{"formula": "Y4InSnN2", "sg": "P-6m2, #187", "xc": "r2SCAN meta-GGA", "400–700 nm absorption cross section per volume of a sphere in water in the small-particle limit [μm²/μm³]": 25, "700–1350 nm absorption cross section per volume of a sphere in water in the small-particle limit [μm²/μm³]": 5.1}
{"formula": "yttrium molybdate", "sg": "Pba2, #32", "xc": "r2SCAN meta-GGA", "pressure derivative of the band gap [meV/GPa]": 11.0, "theoretical change in band gap per unit volumetric strain [eV]": -0.50, "theoretical V(∂E_g^dir/∂V) [eV]": -0.64, "inverse volume compressibility [GPa]": 45.6}
{"formula": "Y6Bi3As2Te", "sg": "C2/m, #12", "xc": "r2SCAN+rVV10", "per-atom electron population of the occupied Y(4d) states": 2.0, "per-atom electron population of the occupied Bi(6s) states": 1.6, "occupied Bi 6s band center relative to the Fermi level [eV]": -11.08, "per-atom electron population of the occupied Bi(6p) states": 3.9, "occupied Bi 6p band center relative to the Fermi level [eV]": -2.50, "per-atom electron population of the occupied As(4s) states": 1.5}
{"formula": "Zn6P5", "sg": "R-3c", "xc": "r2SCAN meta-GGA", "average interband ε₂ between 800 and 2500 nm": 6.7}